At the PET-OMAD-S (machine-learned potential) level, MgCdHg2S4 in I-42m shows a VRH shear modulus G of 16.51 GPa, an isotropic Young's modulus in the Voigt–Reuss–Hill (VRH) scheme of 45.27 GPa, a single-crystal elastic constant C11 of 71.30 GPa, a single-crystal elastic constant C12 of 52.67 GPa, a single-crystal elastic constant C13 of 52.13 GPa and a single-crystal elastic constant C33 of 68.06 GPa.
At the PBEsol level, tetragonal MgH2 shows a VRH shear modulus G of 32.92 GPa, an isotropic Young's modulus in the Voigt–Reuss–Hill (VRH) scheme of 81.60 GPa, a single-crystal elastic constant C11 of 69.27 GPa, a single-crystal elastic constant C12 of 41.48 GPa and a single-crystal elastic constant C13 of 31.59 GPa.
According to PBEsol, Cs3AgBr4 in Pm-3m has a VRH shear modulus G of 6.15 GPa, an isotropic Young's modulus in the Voigt–Reuss–Hill (VRH) scheme of 16.32 GPa, a maximum zone-centre vibrational frequency of the computational cell of 107.8 cm^-1, a ν_VRH of 0.327, a longitudinal wave velocity of the polycrystalline aggregate of 2.391 km/s and a transverse sound velocity v_t of the polycrystalline aggregate of 1.211 km/s.
According to PBEsol, K2Na2SSe in P4mm, No. 99 has a VRH shear modulus G of 13.13 GPa, an isotropic Young's modulus in the Voigt–Reuss–Hill (VRH) scheme of 33.25 GPa, a single-crystal elastic constant C11 of 44.80 GPa, a single-crystal elastic constant C12 of 6.49 GPa and a single-crystal elastic constant C13 of 17.82 GPa.
According to PET-MAD-S 1.6 (machine-learned potential), Y10PN in P2/m, No. 10 has a VRH shear modulus G of 22.67 GPa, an isotropic Young's modulus in the Voigt–Reuss–Hill (VRH) scheme of 58.12 GPa, a maximum zone-centre vibrational frequency of the computational cell of 368.9 cm^-1, an enthalpy of mixing ΔH_mix from the R-3m end members Y5N and Y5P of 25.66 meV atom⁻¹, a ν_VRH of 0.282 and a longitudinal wave velocity of the polycrystalline aggregate of 4.128 km/s.
According to MACE-MPA-0 (machine-learned potential), Ti2Pt2Ag2InAl in P-4m2 has a VRH shear modulus G of 33.81 GPa, an isotropic Young's modulus in the Voigt–Reuss–Hill (VRH) scheme of 93.76 GPa, a single-crystal elastic constant C11 of 205.8 GPa, a single-crystal elastic constant C12 of 67.33 GPa, a single-crystal elastic constant C13 of 136.1 GPa and a single-crystal elastic constant C33 of 161.8 GPa.
At the PET-MAD-S 1.6 (machine-learned potential) level, Ta5NbN6 in Imm2, No. 44 shows a VRH shear modulus G of 177.3 GPa, an isotropic Young's modulus in the Voigt–Reuss–Hill (VRH) scheme of 438.1 GPa, a ν_VRH of 0.235, a longitudinal wave velocity of the polycrystalline aggregate of 6.255 km/s, a transverse sound velocity v_t of the polycrystalline aggregate of 3.680 km/s and a Θ_D (elastic) of 539.0 K.
According to PET-OMat-S (machine-learned potential), Ta3NbPt in Cm, No. 8 has a VRH shear modulus G of 65.66 GPa, an isotropic Young's modulus in the Voigt–Reuss–Hill (VRH) scheme of 177.8 GPa, a maximum zone-centre vibrational frequency of the computational cell of 213.6 cm^-1, an enthalpy of mixing ΔH_mix from the I4/m end members Ta4Pt and Nb4Pt of -2.041 meV atom⁻¹, a ν_VRH of 0.354 and a longitudinal wave velocity of the polycrystalline aggregate of 4.307 km/s.
At the PET-OMat-S (machine-learned potential) level, SnGeSi3 in R3m, No. 160 shows a VRH shear modulus G of 42.41 GPa, an isotropic Young's modulus in the Voigt–Reuss–Hill (VRH) scheme of 104.5 GPa, a single-crystal elastic constant C11 of 124.4 GPa, a single-crystal elastic constant C12 of 36.11 GPa, a single-crystal elastic constant C13 of 31.02 GPa and a single-crystal elastic constant C33 of 141.2 GPa.
According to PET-OMat-S (machine-learned potential), Na2Ca2AsP in P-4m2 has a VRH shear modulus G of 22.84 GPa, an isotropic Young's modulus in the Voigt–Reuss–Hill (VRH) scheme of 56.06 GPa, a single-crystal elastic constant C11 of 63.60 GPa, a single-crystal elastic constant C12 of 22.78 GPa, a single-crystal elastic constant C13 of 16.11 GPa and a single-crystal elastic constant C33 of 71.22 GPa.
At the PET-OMAD-S (machine-learned potential) level, Sc3Sb2S in Immm, No. 71 shows a VRH shear modulus G of 43.54 GPa, an isotropic Young's modulus in the Voigt–Reuss–Hill (VRH) scheme of 110.3 GPa, a ν_VRH of 0.267, a longitudinal wave velocity of the polycrystalline aggregate of 5.144 km/s, a transverse sound velocity v_t of the polycrystalline aggregate of 2.900 km/s and a Θ_D (elastic) of 343.1 K.
According to MACE-MPA-0 (machine-learned potential), AgIn2SnBi in P3m1, No. 156 has a VRH shear modulus G of 7.92 GPa, an isotropic Young's modulus in the Voigt–Reuss–Hill (VRH) scheme of 22.28 GPa, a single-crystal elastic constant C11 of 46.37 GPa, a single-crystal elastic constant C12 of 35.55 GPa, a single-crystal elastic constant C13 of 35.59 GPa and a single-crystal elastic constant C33 of 55.27 GPa.